Simulation summary

1. ordered Al₀.₂₅In₀.₇₅P (space group P-43m, cubic), neutral In-on-P antisite (InP), 32-atom supercell, referenced to the pure elements: MACE-MPA-0 (machine-learned potential) defect formation enthalpy ΔHf 2.07 eV
2. BiSbSnTe₄ (space group P2₁/m, monoclinic), sheet, 1 monolayer: rev-vdW-DF2 formation enthalpy -0.16 eV/atom
3. AsGaSc₂Ta₂ (space group F222, orthorhombic), (110) surface, 4.5 Å thick: DFT (PBE) electronic density of states near the Fermi level (within about 0.2 eV) 0.877 states/eV per atom
4. AgCa (space group Cmcm, orthorhombic), (001) surface, 13.7 Å thick: DFT-LDA electronic density of states near the Fermi level (within about 0.2 eV) 0.623 states/eV per atom
5. Al₂As₂In₃P₃ (space group Cm, monoclinic): DFT (PBE) volume 25.2 Å³/atom
6. MoS₂Se₂W (space group Cm, monoclinic), sheet, 1 monolayer: optB88-vdW ionization potential 5.72 eV
7. CN₄Si₂ (space group P2₁/m, monoclinic): DFT (PBEsol) shortest interatomic distance 1.434 Å
8. ordered Ba₀.₅Ca₀.₅Al₂ (space group Pmmm, orthorhombic): DFT (PBE) electronic density of states near the Fermi level (within about 0.4 eV) 0.641 states/eV per atom